Simulation summary

[r2SCAN] HfCo2SiB (I4mm): Vzz at the Hf nucleus = -9.88 ×10²¹ V/m², electric field gradient asymmetry η at the hafnium nucleus = 0.00, magnitude of CQ(Hf) = 805 MHz, frequency of the uppermost Hf NQR line = 172 MHz, Vzz at the Co nucleus = -0.91 ×10²¹ V/m², electric field gradient asymmetry η at the cobalt nucleus = 0.55
[r2SCAN] NiPdAg (P4/nmm): imaginary part of the dielectric constant due to interband transitions at 3 eV = 9.3, imaginary part of the dielectric constant due to interband transitions at 5 eV = 4.3
[r2SCAN] tetragonal SnScY (P4/nmm, No. 129): modulus of elasticity in shear = 45.2 GPa, Young's modulus E = 111 GPa, lateral contraction ratio ν = 0.23, density = 5.27 g/cm³, bulk modulus −V(∂P/∂V) = 68.2 GPa, universal elastic anisotropy index = 0.62
[r2SCAN+rVV10] monoclinic Bi4Sn2In5 (P2/m, No. 10): average partial charge on indium by Bader partitioning = 0.16 e, average partial charge on tin by Bader partitioning = -0.04 e, average partial charge on bismuth by Bader partitioning = -0.17 e
[r2SCAN] rhombohedral La2NSe (R-3m, No. 166): La 5d PDOS per atom integrated over occupied states = 1.7, centre of gravity of the occupied La 5d states with respect to the Fermi energy = -2.72 eV, La 4f PDOS per atom integrated over occupied states = 0.2, centre of gravity of the occupied La 4f states with respect to the Fermi energy = -2.51 eV, N 2p PDOS per atom integrated over occupied states = 4.0, centre of gravity of the occupied N 2p states with respect to the Fermi energy = -2.75 eV
[r2SCAN] cubic AuLaCaGe (F-43m, No. 216): absorption cross section per unit volume of a small sphere in water from 400 to 700 nm = 17 μm²/μm³, absorption cross section per unit volume of a small sphere in water from 700 to 1350 nm = 6.1 μm²/μm³
[r2SCAN+rVV10] Ca2Sc2Bi2As (I4/mmm): imaginary part of the dielectric constant due to interband transitions at 0.5 eV = 12, imaginary part of the dielectric constant due to interband transitions at 0.75 eV = 7.7, imaginary part of the dielectric constant due to interband transitions at 1 eV = 6.7, imaginary part of the dielectric constant due to interband transitions at 1.25 eV = 7.7, imaginary part of the dielectric constant due to interband transitions at 1.5 eV = 8.6, imaginary part of the dielectric constant due to interband transitions at 2 eV = 10
[r2SCAN+rVV10] rhombohedral ScTlSeS (R3m, No. 160): energy offset between the first and second valence bands = 0.63 eV
[r2SCAN] Gd7LuO12 (I212121): modulus of elasticity in shear = 60.2 GPa, Young's modulus E = 159 GPa, lateral contraction ratio ν = 0.32, density = 7.86 g/cm³, bulk modulus −V(∂P/∂V) = 144 GPa, universal elastic anisotropy index = 0.12
[r2SCAN] Zr3IrGa3 (Cmcm): unscreened Drude ħω_p = 3.45 eV, lowest principal unscreened plasma frequency = 2.87 eV, lowest-energy plasmon = 16.80 eV, −ε1/ε2 at 633 nm = 0.12, total solar absorptance of an opaque surface = 44 %, visible transmittance T_vis at a film thickness of 10 nm = 29 %
[r2SCAN+rVV10] monoclinic Ac2LaK3Te6 (C2/m, No. 12): nearest-neighbour bond length d(La–Te) = 3.25 angstrom, nearest-neighbour bond length d(Ac–Te) = 3.32 angstrom, nearest-neighbour bond length d(K–Te) = 3.52 angstrom
[r2SCAN+U] Ti(SO3)2 (P21/c): average partial charge on titanium by Bader partitioning = 2.46 e, average partial charge on sulfur by Bader partitioning = 2.70 e, average partial charge on oxygen by Bader partitioning = -1.31 e
[r2SCAN+rVV10] Cd(H2PO2)2 (C2/c): O 2p PDOS per atom integrated over occupied states = 5.1, occupied O 2p band center relative to the valence band maximum = -2.40 eV
[r2SCAN+U] orthorhombic NbCoSr4O8 (Cmmm, No. 65): energy offset between the first and second valence bands = 0.03 eV
[r2SCAN] tetragonal AlInZrSc (P4mm, No. 99): absorption cross section per unit volume of a small sphere in water from 400 to 700 nm = 15 μm²/μm³, absorption cross section per unit volume of a small sphere in water from 700 to 1350 nm = 6.2 μm²/μm³
[r2SCAN] tetragonal SnZrSc2B (P4/mmm, No. 123): nearest-neighbour bond length d(Sc–B) = 2.31 angstrom, nearest-neighbour bond length d(Zr–B) = 2.33 angstrom, nearest-neighbour bond length d(Zr–Sn) = 3.27 angstrom
[r2SCAN+rVV10] Sr2SnSe4 (Ama2): Vzz at the Sn nucleus = 3.53 ×10²¹ V/m², electric field gradient asymmetry η at the tin nucleus = 0.38
[r2SCAN] tetragonal Zn3PdZr4 (P4/mmm, No. 123): bulk modulus B = 121 GPa
[r2SCAN] orthorhombic Co5Sc12Te (Immm, No. 71): magnetic moment per atom = 0.0 μB/atom
[r2SCAN] tetragonal OsReV6 (P4/mmm, No. 123): D(EF) = 0.65 per eV per atom
[r2SCAN] monoclinic SnZn2Au8 (C2/m, No. 12): imaginary part of the dielectric constant due to interband transitions at 3 eV = 7.4, imaginary part of the dielectric constant due to interband transitions at 5 eV = 4.7
[r2SCAN] MgV2Se4 (C2/m): nearest-neighbour bond length d(V–Se) = 2.47 angstrom, nearest-neighbour bond length d(Mg–Se) = 2.70 angstrom
[HSE06] monoclinic (NH4)2Pd(C2O4)2·2H2O (P21/c, No. 14): computed electronic band gap = 4.4 eV
[r2SCAN] rhombohedral IrY3Na3O8 (R-3m, No. 166): formation energy = -2.6 eV/atom